First-principles data

With r²SCAN+rVV10, we obtain for RuCp2 adsorbed on hydroxylated monoclinic ZrO2(-111), with 2.3 terminal OH, 2.3 bridging OH and 2.3 H2O per nm² (coverage 0.75 per nm², intact) a d_min(Ru_ads···H_surf), nonbonded of 2.59 Å and a largest Δr(Ru–C) upon adsorption of 0.022 Å.